First-principles data

compound & symmetry & method & calculated smallest direct gap [eV] \\
\hline
titanium orthosilicate & F-43m, no. 216 & HSEsol & 5.890 \\